{"compound": "Mn4Sb3As", "space_group": "P-6m2", "method": "r²SCAN, Reuss's bound at 300 K", "Reuss bulk modulus K_R at room temperature (r2SCAN) [GPa]": 50.0}
{"compound": "Fe6Al2B", "space_group": "Fm-3m", "method": "DFT (r2SCAN)", "net magnetization [μB/atom]": 1.60}
{"compound": "ZrV6P4", "space_group": "P-6m2", "method": "DFT (r2SCAN)", "largest atom-resolved magnetic moment [Bohr magnetons]": 0.89, "magnetization [T]": 0.18, "abs(P(E_F)) [%]": 27}
{"compound": "SrSiN2", "space_group": "Cmce", "method": "DFT (r2SCAN)", "ΔH_f [eV atom⁻¹]": -1.39}